Calculated properties

hybrid DFT (HSE06) predicts that lithium indium tungstate (LiInW$_2$O$_8$) (space group C2/c) has a heat of formation of -2.09 eV atom⁻¹.
r2SCAN+rVV10 gives AcAlF$_6$ (space group R-3m) a density of 6.32 g cm⁻³, an E$_{compound}$ − E$_{competing}$ phases of -6 meV/atom and a cohesive energy of 5.89 eV atom⁻¹.
r2SCAN+U+rVV10 gives Ag2MnCl4 (space group P-42m) a maximum on-site magnetic moment of 4.34 μB, a μ$_{0M}$ of 0.00 T and an E(lowest non-FM order) − E(FM) of -1 meV per magnetic atom.
r2SCAN+U gives Li$_3$Co$_2$O$_5$ (space group C2) a computed E$_g$^dir of 1.43 eV.
DFT (r2SCAN) gives MgIr$_2$Zn (space group Fm-3m) a modulus of elasticity in shear of 77 GPa and an E-modulus of 205 GPa.
DFT (r2SCAN) predicts that Ta$_2$Fe$_3$P (space group P6$_3$/mmc) has a maximum on-site magnetic moment of 2.22 μB, a μ$_{0M}$ of 0.00 T, an abs(P(E$_F$)) of 0.0 % and an E(lowest non-FM order) − E(FM) of -32 meV per magnetic atom.
DFT (PBE) predicts that BaSr$_5$Sn$_3$ (space group Imm2) has a magnetic moment per atom of 0.00 μB per atom.
hybrid DFT (HSE06) gives BaSiH$_2$ (space group Pnma) a computed E$_g$^dir of 0.44 eV.